Simulation summary

RPBE-D3(0) on r2SCAN+rVV10 geometries predicts that a single Si atom with free-standing divacancy-containing graphene (remark: barely checked against measurements; bonds of the sheet break open) has an energy of the deepest site relative to adsorption on the pristine sheet of -6.48 eV.

rev-vdW-DF2 on r2SCAN+rVV10 geometries predicts that an isolated C atom on suspended monolayer h-BN with one B monovacancy (remark: r2SCAN+rVV10 missed the one such barrier measured; partly strain, at r2SCAN+rVV10's lattice constant) has a transmission transition-state energy referenced to the adsorbed atom on the undefected layer of -12.42 eV.

rev-vdW-DF2 on r2SCAN+rVV10 geometries predicts that one Fe atom on free-standing monolayer 1T-HfS2 with two S vacancies, one in each face and as close as they can be (remark: the same calculation in r2SCAN+rVV10 missed its lab check) has an energy difference between the penetration transition state and an adatom on the pristine sheet, positive if the transition state is higher of 0.89 eV.

rev-vdW-DF2 on r2SCAN+rVV10 geometries gives a single Cr adatom on free-standing monolayer h-BN with one B monovacancy under 2% biaxial tensile strain (remark: the same calculation in r2SCAN+rVV10 missed its lab check) a ΔE at the most stable site, relative to an adatom on the defect-free sheet of -9.19 eV and an energy difference between the penetration transition state and an adatom on the pristine sheet, positive if the transition state is higher of -8.09 eV.